Calculated properties

Formula, Symmetry, Case, Method, Remark, Electron affinity (EA) [eV], observed
cesium bromide (CsBr), -, "(10-10) surface slab, about 13 Å thick, with thallium in place of the outermost cesium", r²SCAN, -, 2.1, -
BaFeTeO6(11-20) surface, P312, 10.2 Å thick film, HISS, -, 6.0, -
ordered WS1.5Se0.5, Pc, "nanosheet, 1-layer", rVV10, doubtful, 3.7, -
thallium zirconium fluoride (Tl2ZrF6), P-3m1, "(10-10) slab, 21.0 Å thick film", HSE, -, 1.8, -
MgZn2Se2Te(0 1 0) surface, Cm, 6.2 Å thick film, r²SCAN, -, 3.3, -
BaSrNCl(11-20) surface, R3m, 7.9 Å thick film, HSE12s, -, 1.2, -
thallium mercury selenide (Tl2HgSe2), Pbam, "(0 1 0) slab, 5.7 Å thick film", GGA-PBEsol, -, 3.7, -
Nb2Sn3S7Se3, Cm, "sheet, 2 layers", HSE06+D3(BJ), doubtful: this k-mesh is coarse for a metal, 5.4, -
ordered Mg0.4Zn0.6Se0.8Te0.2(11-20) surface, R3m, 6.2 Å thick film, HSE, -, 3.3, -
Ga5NPAs3(0 1 0) surface, Cm, 3.8 Å thick film, r²SCAN, -, 3.4, -
ordered GaP0.2As0.4Sb0.4(0 1 0) surface, Cm, 6.1 Å thick film, HSE, -, 4.6, -
yttrium nickel bromide (Y6NiBr10), P-1, "(0 0 1) slab, 8.3 Å thick film", GGA-PBEsol, -, 3.4, -
MgPSe3, R-3, "nanosheet, 3 layers thick", MVS, -, 3.8, -
ScTeI, Pmmn, "sheet, 1 layer", HSE06+D3, -, 4.0, -
ordered Hg0.2Zn0.8S0.8Se0.2(0 1 0) surface, Imm2, 7.8 Å thick film, r²SCAN, -, 4.1, -
PbSnSSe(0 1 0) surface, Cm, 10.6 Å thick film, GGA-PBEsol, -, 4.0, -
ordered In0.75Ga0.25Te0.25Se0.75, Pm, "nanosheet, 1-layer", r2SCAN+rVV10, doubtful, 3.9, -
scandium selenide (Sc2Se3), Fddd, "(0 1 0) slab, 5.4 Å thick film", HISS, -, 3.7, -
BeHg2Te3, Cmc21, "(100) surface, 19.6 Å film", HSE, -, 3.8, -
ordered HfS0.5Se1.5, P2_1/m, "nanosheet, 1-layer", HSE06+D3(BJ), -, 4.8, -
MgCN2, -, "(11-20) surface slab, about 8 Å thick, with zinc in place of the outermost magnesium", EV93, -, 2.0, -
Hf3PtS8, -, "neutral Hf vacancy (site 1 of 2) in a sheet, 36-atom cell", r²SCAN, -, 5.0, -
lead selenide (PbSe), P6_3/mmc, "(11-20) slab, 8.4 Å thick film", GGA-PBEsol, -, 3.8, PbSe (Fm-3m): electron affinity = 4.2 eV
ordered GeSe0.5Te0.5, Pmc2_1, "nanosheet, 1-layer", r2SCAN+rVV10, doubtful, 3.4, -